Crystal & Case & Theory & Normal kinetic energy of WCl at 158.89 fs [eV] & Normal kinetic energy of WCl at 201.78 fs [eV] & Normal kinetic energy of WCl at 255.19 fs [eV] \\
\hline
initially bare W(110), then modified (added Cl: 4.7 per nm²) & recoil ejection of WCl from the surface, kick along the outward normal to the group WCl as a whole with ligands that it shared with its neighbours, which has 10 W-W, 1 W-Cl and 2 Cl-W bonds to the surface and whose W lies 1.83 Å below the highest atom, 0.85 nm² cell at 0 K, one trajectory after a recoil of 13.84 eV & r2SCAN molecular dynamics & 1.87 & 1.20 & 0.86 \\